TiNi5Zn4 (P4/mmm)
functional: r2SCAN
formation enthalpy: -0.3 eV per atom